Simulation summary

Compound	Symmetry	System	Functional	Remark	Result
B2 RuAl	Pm-3m	Cd substituting for Ru, 1 in 16	SCAN+rVV10	-	DOS within ~0.4 eV of EF 0.638 states/eV per atom
Co9Fe	#187	-	HISS	doubtful: the cell isn't fully relaxed	DOS within ~0.4 eV of EF 0.333 states/eV per atom; spin polarisation near the Fermi level -35.16 %; maximum spin magnetic moment on a single atom 3.203 Bohr magnetons